{"formula": "Ca5Mn2O7", "sg": "R-3m", "xc": "r²SCAN+U", "computed band gap [eV]": 3.04}
{"formula": "Ba7Fe2O10", "sg": "I4/mmm", "xc": "r²SCAN+U", "atomic volume [Å³/atom]": 18.1}
{"formula": "gudmundite (FeSbS)", "xc": "DFT-PBEsol", "density [g cm⁻³]": 7.27, "experiment": "density 6.72 g/cm³ (gudmundite, measured on natural mineral)"}
{"formula": "KBiSe2", "sg": "R-3m, no. 166", "xc": "DFT-r2SCAN", "net magnetization [μB/atom]": 0.00}
{"formula": "Nd4Zn3Al", "sg": "Im-3m, no. 229", "xc": "DFT-r2SCAN", "remark": "4f moments left out", "net magnetization [μB/atom]": 0.00}
{"formula": "K2TiS3", "sg": "C2/c, no. 15", "xc": "DFT-r2SCAN", "net magnetization [μB/atom]": 0.00}
{"formula": "6H-perovskite Ba3FeRu2O9", "xc": "DFT-r2SCAN", "atomic volume [Å³/atom]": 13.4}
{"formula": "Pa3Co2", "sg": "R-3, no. 148", "xc": "DFT-r2SCAN", "density [g cm⁻³]": 14.06, "decomposition energy (negative if stable) [meV atom⁻¹]": 16, "cohesive energy E_c [eV per atom]": 5.88, "density of states at the Fermi level [per eV per atom]": 1.15}